c-silicon, nearest-neighbor In_Si–Oᵢ pair, charge +1, Cs symmetry, local vibrational mode: the highest of 2, an asymmetric Si-O-Si stretch by RPBE at r²SCAN's lattice (remark: the structure may be metastable in r2SCAN) => vibrational wavenumber in the harmonic approximation using a cell with 64 sites and a single k point 911 1/cm
amorphous HfO2 with 6.7 OH per nm², band of the bend of OH bonded to two Hf (the 4th highest in wavenumber of 5 such; 2 modes per cell), 1.2 nm² cell by r²SCAN+rVV10 (remark: such values missed their lab check in r2SCAN+rVV10; one small patch, and a learned potential made the glass) => ω_harm (intensity-weighted mean) 736 1/cm, harmonic frequency ω of the deuterated analog (D for H) 567 1/cm